r2SCAN run on In6CPN (P-1) finished: average distance d_avg from P to the 6 nearest atoms = 2.664 angstrom
r2SCAN run on orthorhombic Ni₂AsPO₈ (Imm2, No. 44) finished: average distance d_avg from P to the 6 nearest atoms = 1.740 angstrom
r2SCAN run on monoclinic Sc₆P₃Sb₂Bi (C2/m, No. 12) finished: average distance d_avg from P to the 6 nearest atoms = 2.690 angstrom
r2SCAN run on Sc4TaPN4 (Immm) finished: average distance d_avg from P to the 6 nearest atoms = 2.443 angstrom